DFT results

Cd₃BeO₄ (Pmn2₁) by DFT (r2SCAN) => a-axis hole mass m_h,a 0.83 m₀, effective hole mass parallel to b 2.4 m₀, effective hole mass along the crystallographic c axis 3.6 m₀
Cs₂LiNp₂S₆ (C2/m) by r2SCAN+rVV10 => effective hole mass parallel to b 1.1 m₀, effective mass of holes at 4° to the a-axis 5.2 m₀, effective mass of holes at 4° to the ab-plane normal 29 m₀
Na₃LiAg₄Cl₈ (R3̄m) by DFT (r2SCAN) => m_h (∥ ab) 3.6 m₀, effective hole mass along the crystallographic c axis 2.0 m₀
CsZn₂In₂F₇ (R32) by DFT (r2SCAN) => m_h (∥ ab) 0.54 m₀, effective hole mass along the crystallographic c axis 1.9 m₀
CsAgAc₂F₈ (P2/m) by DFT (r2SCAN) => effective hole mass parallel to b 12 m₀, a-axis hole mass m_h,a 32 m₀
C₈H₆O₆Pb (P1̄) by r2SCAN+rVV10 => effective mass of holes in a direction inclined at 8° to [110] 4.9 m₀, m_h* (6° from c) 12 m₀
LiAg₂PSe₄ (I4̄) by DFT (r2SCAN) => m_h (∥ ab) 0.96 m₀, effective hole mass along the crystallographic c axis 1.5 m₀
Co₂V₂O₅(SeO₃)₂ (P2₁/m) by r2SCAN+U => effective hole mass parallel to b 7.5 m₀
Mg₆NiMnO₈ (P4/mmm) by r2SCAN+U => m_h (∥ ab) 1.8 m₀
Tl₄As₂O₇ (P3̄m1) by DFT (r2SCAN) => m_h (∥ ab) 2.9 m₀, effective hole mass along the crystallographic c axis 0.71 m₀
FrCmS2 (R-3m) by r2SCAN+rVV10 => m_h (∥ ab) 1.0 m₀, effective hole mass along the crystallographic c axis 9.7 m₀
Nb3TeICl6 (P3m1) by r2SCAN+rVV10 => m_h (∥ ab) 9.2 m₀, effective hole mass along the crystallographic c axis 5.0 m₀
Na4TbY3Te8 (R-3m) by r2SCAN+rVV10 => m_h (∥ ab) 0.38 m₀, effective hole mass along the crystallographic c axis 2.4 m₀
K₂NbCl₆ (potassium hexachloroniobate(IV)) (P4/mnc) by r2SCAN+rVV10 => m_h (∥ ab) 3.6 m₀, effective hole mass along the crystallographic c axis 1.9 m₀
Na2Cr2SnSe6 (C2/m) by DFT (r2SCAN) => effective hole mass parallel to b 0.63 m₀, a-axis hole mass m_h,a 0.76 m₀, hole effective mass m_h* normal to the (001) plane 17 m₀
SrMoO₃(SeO₃) (P1̄) by DFT (r2SCAN) => m_h* (11° from c) 8.2 m₀, effective mass of holes in a direction inclined at 6° to [11̄0] 11 m₀, effective mass of holes in a direction inclined at 27° to [110] 23 m₀
rhombohedral K₂Sn₂O₃ by DFT (r2SCAN) => m_h (∥ ab) 0.21 m₀, effective hole mass along the crystallographic c axis 0.42 m₀
CaPb₄Se₅ (I4/mmm) by r2SCAN+rVV10 => m_h (∥ ab) 0.16 m₀, effective hole mass along the crystallographic c axis 1.1 m₀
RbHg₃Br₇ (C2/m) by r2SCAN+rVV10 => effective hole mass parallel to b 1.0 m₀, effective mass of holes in a direction inclined at 7° to [101̄] 1.5 m₀, effective mass of holes in a direction inclined at 26° to [101] 6.7 m₀
C₁₄H₁₄O₅ (P1̄) by r2SCAN+rVV10 => effective mass of holes in a direction inclined at 7° to [110] 2.1 m₀, effective mass of holes in a direction inclined at 11° to [11̄0] 16 m₀
CsVS₃ (P1̄) by r2SCAN+rVV10 => a-axis hole mass m_h,a 0.82 m₀, m_h* (13° from c) 8.7 m₀, m_h* (13° from b*) 39 m₀
C₁₀H₁₀CaO₈S₂ (P1̄) by r2SCAN+rVV10 => effective mass of holes in a direction inclined at 2° to [11̄0] 2.9 m₀, effective mass of holes in a direction inclined at 4° to [110] 16 m₀
RbBrCl (I4/mmm) by r2SCAN+rVV10 => m_h (∥ ab) 5.7 m₀, effective hole mass along the crystallographic c axis 1.1 m₀
Cs₂RbAlSb₂ (Ibam) by r2SCAN+rVV10 => effective hole mass along the crystallographic c axis 0.58 m₀, a-axis hole mass m_h,a 0.65 m₀, effective hole mass parallel to b 7.7 m₀